First-principles data

We ran r2SCAN on HSE06 geometries on vanadium (V, which isn't a vacancy) on Ti's site in tetragonal SrTiO3 in I4/mcm (charge 0, spin 1/2, about C1 symmetry, nucleus: Ti with 6 O at 1.87 to 2.05 Å, 3.87 Å from the atom with the most spin, mean of 2 alike) (remark: hardly checked against measurements for such a metal; some of the distortion may be the host's own; in a test radical the isotropic part was over 25% off the all-electron value) and found that its isotropic hyperfine parameter a for ⁴⁷Ti is 0.97 MHz and its ⁴⁷Ti anisotropic hyperfine coupling b (A∥ = a + 2b) is 0.31 MHz.

We ran r2SCAN on HSE06 geometries on a Ru-on-Ti substitution (Ru_Ti) in rutile TiO2 in #136 (charge 0, spin 1, about D2h symmetry, nucleus: Ti with 6 O at 1.91 to 1.99 Å, 3.59 Å from the atom with the most spin, mean of 4 alike) (remark: hardly checked against measurements for such a metal; in a test radical the isotropic part was over 25% off the all-electron value) and found that its isotropic hyperfine parameter a for ⁴⁷Ti is -0.49 MHz and its ⁴⁷Ti anisotropic hyperfine coupling b (A∥ = a + 2b) is -0.29 MHz.